harmonic transition-state theory on optB88-vdW//rev-vdW-DF2 predicts that the reaction MoCp2Cl2* → MoCpCl2* + (Cp)* on Mo(110) precovered with 9.1 NH per nm² (slab area 1.75 × 10⁻¹⁴ cm² per cell) (remark: the same calculation in rev-vdW-DF2 missed its lab check on clean surfaces' barriers; the layer has a lower arrangement that the search missed; the layer rearranges into a higher form than its reference, and a lower one may exist; any barrier to entering the layer is left out; only an estimate, as no saddle converged; may be too fast, as any rise to the separated fragments isn't counted) has a log10(sr) at 300 °C, with sr the reactive sticking coefficient without blocking by the layer of 0.0.
harmonic transition-state theory on optB88-vdW//rev-vdW-DF2 predicts that the reaction Ru(C6H6)(chd)* → Ru(cyclo[CCHCHCHCHCH])(chd)* + H* on Ru(10-15) precovered with 1.2 chd per nm² (1.69 nm² cell, chd: 1,3-cyclohexadiene) (remark: the same calculation in rev-vdW-DF2 missed its lab check on clean surfaces' barriers; may be too fast, as any rise to the separated fragments isn't counted) has a log10(sr) at 300 °C, with sr the reactive sticking coefficient without blocking by the layer of 0.0.
harmonic transition-state theory on r2SCAN+rVV10//rev-vdW-DF2 predicts that the loss of one F atom from adsorbed RhF6 to the Rh(111) surface, leaving RhF5* and F*, at a CH3 precoverage of 6.0 per nm² (slab area 1.01 × 10⁻¹⁴ cm² per cell) (remark: the same calculation in rev-vdW-DF2 missed its lab check on clean surfaces' barriers; the search may have missed a lower arrangement of the layer; any barrier to entering the layer is left out; the slab's lower magnetic state isn't used; may be too fast, as any rise to the separated fragments isn't counted) has a log10(sr) at 300 °C, with sr the reactive sticking coefficient without blocking by the layer of 0.0.
harmonic transition-state theory on optB88-vdW//rev-vdW-DF2 gives SiH(CH3)3(ads) → SiH(CH3)2(ads) + CH3(ads) on F-covered Ir(111), initial F coverage 11.6 atoms nm⁻² (slab area 1.03 × 10⁻¹⁴ cm² per cell) (remark: the same calculation in rev-vdW-DF2 missed its lab check on clean surfaces' barriers; any barrier to entering the layer is left out; only an estimate, as no saddle converged; may be too fast, as any rise to the separated fragments isn't counted) a log10(sr) at 300 °C, with sr the reactive sticking coefficient without blocking by the layer of 0.0.
harmonic transition-state theory on r2SCAN+rVV10//rev-vdW-DF2 predicts that the surface reaction SiH2Cl2_ad → SiHCl2_ad + H_ad on Si-terminated WSi2(112) (tetragonal phase) in the presence of 18.5 coadsorbed W per nm² (slab area 1.24 × 10⁻¹⁴ cm² per cell) (remark: the same calculation in rev-vdW-DF2 missed its lab check on clean surfaces' barriers; the layer is metastable; only an estimate, as no saddle converged; may be too fast, as any rise to the separated fragments isn't counted; a reactant or product has no intact minimum; further bonds break past the saddle) has a log10 of the reactive sticking probability at 300 °C of 0.0.
harmonic transition-state theory on optB88-vdW//rev-vdW-DF2 predicts that the reaction Cu(Me-amd)* → Cu(CH3NC(CH3)NCH2)* + H* on Al-terminated θ-CuAl2(001) precovered with 15.7 Al per nm² (1.46 nm² cell, Me-amd: N,N'-dimethylacetamidinate) (remark: the same calculation in rev-vdW-DF2 missed its lab check on clean surfaces' barriers; the surface itself rearranges; no saddle was found on the path; may be too fast, as any rise to the separated fragments isn't counted) has a log10 of the reactive sticking probability at 300 °C of 0.0.
harmonic transition-state theory on rev-vdW-DF2 gives the reaction Ni(iPr-amd)2* → Ni(iPr-amd)* + iPr-amd* on Ni/Si-terminated NiSi(111) precovered with 3.9 CH3 per nm² (1.54 nm² cell, iPr-amd: N,N'-diisopropylacetamidinate) (remark: this method missed its lab check on clean surfaces' barriers; the surface itself rearranges; the layer rearranges into a higher form than its reference, and a lower one may exist; a lower path may have been missed; any barrier to entering the layer is left out; may be too fast, as any rise to the separated fragments isn't counted) a log10(sr) at 300 °C, with sr the reactive sticking coefficient without blocking by the layer of -5.2.
harmonic transition-state theory on rev-vdW-DF2 predicts that the reaction Sc(Me-amd)Cp2* → Sc(cyclo[CCHCHCHCH])(Me-amd)(Cp)* + H* on Al/Sc-terminated Al3Sc(111) precovered with 2.5 CH3CH(CH2)CH3 per nm² (2.03 nm² cell, Me-amd: N,N'-dimethylacetamidinate) (remark: this method missed its lab check on clean surfaces' barriers; any barrier to entering the layer is left out; may be too fast, as any rise to the separated fragments isn't counted) has a log10(sr) at 300 °C, with sr the reactive sticking coefficient without blocking by the layer of -5.2.